Computed values

With r2SCAN+rVV10, we obtain for RbCu4Se3 (space group No. 63) a V/N of 21.0 Å^3/atom.